Computed values

Crystal, System, Method, Remark, Emission linewidth at 300 K for hole capture by the +1 charge state [eV]
epsilon-MoO3, "vacancy on the O sublattice (V(O)), site 2e at 0.6 0.25 0.18", r2SCAN+rVV10 with HSE06 band edges, further charges may be stable, 0.60